Computed values

Within RPBE on r2SCAN+rVV10 geometries, (001)-oriented polar orthorhombic Hf0.5Zr0.5O2 (space group Pca2_1) between short-circuited oxygen-terminated RuO2(100) electrodes (8 cation planes thick, ordered alloy, rutile RuO2 strained to fit the film, abrupt single-domain model, polarization counted from cubic fluorite, with 1/2 N added for each outermost cation at its top interface, polarized away from the top interface) (remark: not checked against measurements; sensitive to spin; sensitive to spin in the reference capacitor; the reference film became distorted at an interface) is found to have a top-contact Schottky barrier for electrons minus that of the stoichiometric contact of -0.30 eV.